DFT results

We ran r2SCAN+rVV10 shifted to the HSE06 gap on Ga(PHS3)(SH) (P1, no. 1) and found that its refractive index at long wavelengths is 2.18, its electronic permittivity is 4.76, its refractive index at 589 nm is 2.28, its birefringence at long wavelengths is 0.157, its birefringence at 589 nm is 0.187 and its Abbe number is 16.
We ran DFT-r2SCAN on Mg4NiBi2 (I4/mcm, no. 140) and found that its electrons per atom (filled shells, Ni 3d) is 9.1, its band centre from the Fermi level (filled shells, Ni 3d) is -1.54 eV, its electrons per atom (filled shells, Bi 6s) is 1.9, its band centre from the Fermi level (filled shells, Bi 6s) is -10.93 eV, its electrons per atom (filled shells, Bi 6p) is 4.2 and its band centre from the Fermi level (filled shells, Bi 6p) is -2.49 eV.
When KCu4(PO4)3 (P-1, no. 2) is calculated with r2SCAN shifted to the HSE06 gap, the onset of direct absorption at 1 per μm is 3.83 eV, the computed onset above band gap is 0.09 eV, the onset of direct absorption at 10 per μm is 4.06 eV, the direct absorption at 589 nm is 0.00 per μm and the efficiency of an ideal solar cell 0.5 μm thick by direct absorption is 0.2 %.
When LaFe2GeP (I4mm, no. 107) is calculated with DFT-r2SCAN, the plasma frequency is 2.04 eV, the rms Fermi velocity is 3.00 ×10⁵ m/s, the resistivity times mean free path is 38.4 ×10⁻¹⁶ Ω m², the lowest plasma frequency is 1.76 eV, the highest plasma frequency is 2.51 eV and the resistivity times mean free path along best axis is 28.5 ×10⁻¹⁶ Ω m².
When CuTiPS5 (P-1, no. 2) is calculated with r2SCAN+rVV10, the mean Bader basin volume (Cu) is 13.0 Å³, the mean Bader basin volume (Ti) is 8.8 Å³, the mean Bader basin volume (P) is 10.1 Å³ and the mean Bader basin volume (S) is 26.6 Å³.
When RbTaOI4 (C2, no. 5) is calculated with r2SCAN+rVV10, the hole density of states mass is 2.8 m_e, the effective density of valence states at 300 K is 1.2e+20 per cm³ and the distance to the next valence band is 0.13 eV.
When C10H8N6O4Tl2 (P21/c, no. 14) is calculated with r2SCAN+rVV10, the electron density of states mass is 8.0 m_e, the effective density of conduction states at 300 K is 5.7e+20 per cm³, the distance to the next conduction band is 0.00 eV, the hole mass is 14 m_e, the hole density of states mass is 15 m_e and the effective density of valence states at 300 K is 1.4e+21 per cm³.
When PrTbH2Br4 (P-6m2, no. 187) is calculated with r2SCAN+rVV10, the electron mass (in the ab plane) is 2.7 m_e and the electron mass (along c) is 3.5 m_e.